Calculated properties

According to r²SCAN+rVV10, magnesium zirconium trioxide (space group Imma) has a volume per atom of 11.8 Å³/atom. According to r2SCAN, intermetallic IrPt2Al2 (space group C2/m) has a volume per atom of 15.1 Å³/atom. According to PET-MAD-S 1.6 (machine-learned potential), magnesium germanium diarsenide (space group I-42d) has a volume per atom of 24.8 Å³/atom. At the HSE06 level, LuB (lutetium boride) (space group P2_1/m) shows a volume per atom of 16.9 Å³/atom.